First-principles data

CsBaSrLaMg8Al8N16 (I-4) / DFT-r2SCAN / formation energy: -1.24 eV/atom
TiWO10P2 (Pmn2_1, #31) / r2SCAN+U / volume: 13.9 Å³/atom
Nb4MgLi2O8 (P2/m, #10) / DFT-r2SCAN / net magnetic moment: 0.00 μB/atom
NiV2O6 (C2/m) / DFT-r2SCAN / bulk modulus: 39 GPa